Simulation summary

3C-silicon carbide (F-43m), point defect Mg_C, charge state 0, optimized geometry with off-center Mg, similar to an interstitial-vacancy complex; PBEsol (partly with r²SCAN force constants) + T-matrix and Boltzmann transport (remark: the same calculation in r2SCAN missed its lab check; may not be converged in the phonon mesh; from a small supercell, whose images affect the defect strongly); lattice thermal conductivity at 300 K (1e17 defects/cm³): 478 W/(m K); lattice thermal conductivity at 300 K (1e18 defects/cm³): 445 W/(m K); lattice thermal conductivity at 300 K (1e19 defects/cm³): 319 W/(m K); lattice thermal conductivity at 300 K (1e20 defects/cm³): 148 W/(m K)